crystal; space group; case; method; remark; result; expt.
Zr5Ni3; P4/mmm; -; HSE06; -; density of states within about 0.2 eV of the Fermi energy 0.714 states/eV per atom; -
Ti2Ru3Al; P4/mmm; (001)-plane biaxial strain: +2.4%; SevenNet-l3i5 (machine-learned potential); -; "total energy per atom referenced to zero strain 19.54 meV per atom; mean in-plane stress σ∥ (positive = tensile) 8.823 GPa"; -
Mo2N; P63/mmc; -; HSE12s+SOC; -; calculated electronic band gap 0.00 eV; Mo2N (phase not stated): band gap 0 eV (a metal, no gap)
H2HgF4; C2/m; at 1.5 GPa; PBE0; -; calculated electronic band gap 5.06 eV; -
K2Ag2ThS4; C2/m; -; PBEsol; without LO-TO splitting; highest phonon wavenumber at q = 0 (without LO–TO splitting) 283 cm-1; -
InSb3SSe5; Cm; -; PET-OMAD-S+D3(BJ) (machine-learned potential); -; compression modulus 48 GPa; -
NaCl-type BaO; -; (001)-plane biaxial strain: +1.2%; r²SCAN; -; cell volume per atom 21.6 Å³/atom; -
In3NAsSb; P3m1; under uniaxial strain of -0.5% in the [1-100] direction; PBEsol; -; "density of states within about 0.2 eV of the Fermi energy 0.191 states/eV per atom; mean ρ0 × λ over crystal directions 62.05 10⁻¹⁶ Ω m²; total energy per atom referenced to zero strain 0.051 meV per atom; stress along the uniaxial loading direction (positive for tension) -0.168 GPa"; -
InAl2B2N5; Imm2; +3% uniaxial strain along [001]; HSE06; -; "calculated direct gap Eg,dir 3.340 eV; total energy per atom referenced to zero strain 9.486 meV per atom; stress along the uniaxial loading direction (positive for tension) 11.38 GPa"; -
La2Se3; R-3c; -; HSE06; -; cell volume per atom 33.5 Å³/atom; -
Cs2Mg2Si2O7; P-31m; -; HSE06; -; calculated direct gap Eg,dir 6.100 eV; -
CrTaF6; Fm-3m; -; r2SCAN+rVV10; -; "density of states within about 0.2 eV of the Fermi energy 1.252 states/eV per atom; spin polarisation near the Fermi level -22.91 %; maximum atom-resolved spin moment 3.783 μ_B"; -
MoNb5N6; P-62m; -; r²SCAN; -; ΔEf -1.15 eV/atom; -
RbAlPH; P63mc; (0001)-plane biaxial strain: -1.5%; r²SCAN; without LO-TO splitting; highest phonon wavenumber at q = 0 (without LO–TO splitting) 1712 cm-1; -
Ti3Se4Te2; P3m1; lattice parameters set to Hf3Se4Te2 values; optB88-vdW; doubtful: the average over energy may be far from the value at the Fermi level itself, and can even change the other way; density of states within about 0.2 eV of the Fermi energy 0.457 states/eV per atom; -
ordered Sc0.5Al0.5N; P4/mmm; (001)-plane biaxial strain: +0.8%; PBEsol; -; calculated direct gap Eg,dir 0.629 eV; -
V6Mo3Al2Zn; Immm; -; MACE-MPA-0 (machine-learned potential); without LO-TO splitting; highest phonon wavenumber at q = 0 (without LO–TO splitting) 330 cm-1; -
PdAu2Zn; I-4m2; -; BEEF-vdW; without LO-TO splitting; highest phonon wavenumber at q = 0 (without LO–TO splitting) 152 cm-1; -
WRu2Ni; I4/mmm; -; PBEsol; -; minimum optical phonon frequency ω_min at the Γ point (imaginary modes negative) 134.3 cm-1; -
Ga2O3; R3m; (0001)-plane biaxial strain: -0.5%; PBEsol on HSE06 bands + SOC; -; "orientation-averaged electron mobility at 300 K 197.6 cm²/Vs; directionally averaged electron mobility in the plane of the applied strain at T = 300 K 208.1 cm²/Vs; electron mobility perpendicular to the strained plane at 300 K 176.7 cm²/Vs"; unstrained Ga2O3 (C2/m): electron mobility 180 cm²/(V s)
RbBaSb; P63/mmc; -; LAK; -; ΔEf -0.90 eV/atom; -
AlHfZn4; P6/mmm; -; r²SCAN; -; "ρ_calc 8.293 g cm⁻³; mean NN distance 2.621 Å; cell length a 4.313 Å; cell length c 5.806 Å; mean distance d_avg of the 14 nearest atoms from the Al site 2.899 Å"; -
ordered Hf0.25Ti0.75N; Pm-3m; -; LDA; -; density of states within about 0.2 eV of the Fermi energy 0.435 states/eV per atom; -
ordered TiGa0.2Al0.8; P4/mmm; -; PET-MAD-S 1.6 (machine-learned potential); -; cell volume per atom 16.0 Å³/atom; -
SnCl3Br; Pmn21; -; optB88-vdW; without LO-TO splitting; highest phonon wavenumber at q = 0 (without LO–TO splitting) 351 cm-1; -
K4H2ClBr; P2/m; (001)-plane biaxial strain: +3%; r²SCAN; -; "total energy per atom referenced to zero strain 4.016 meV per atom; mean in-plane stress σ∥ (positive = tensile) 0.725 GPa"; -
SrZn2GaGe; I4mm; -; PET-OMAD-S (machine-learned potential); -; cell volume per atom 19.6 Å³/atom; -
GaSeF; P21/m; -; SevenNet-0+D3(BJ) (machine-learned potential); -; cell volume per atom 20.9 Å³/atom; -
Zr3Ti6CN2; C2/m; (001)-plane biaxial strain: +0.8%; PET-MAD-S 1.6 (machine-learned potential); -; cell volume per atom 15.5 Å³/atom; -
RbSr3ZnPAs2; Pmm2; -; r2SCANh; -; calculated electronic band gap 0.17 eV; -
ScAl2N3; P3m1; -; r²SCAN; -; "minimum optical phonon frequency ω_min at the Γ point (imaginary modes negative) 123.1 cm-1; direction-averaged lattice contribution to the thermal conductivity at 300 K 93.95 W m⁻¹ K⁻¹; lattice thermal conductivity perpendicular to the c axis at 300 K 116.6 W m⁻¹ K⁻¹; c-axis lattice thermal conductivity at 300 K 48.58 W m⁻¹ K⁻¹; directionally averaged lattice thermal conductivity at 300 K without isotope scattering 94.03 W m⁻¹ K⁻¹"; -
ScNi5; F-43m; -; r²SCAN; -; minimum optical phonon frequency ω_min at the Γ point (imaginary modes negative) 106.8 cm-1; -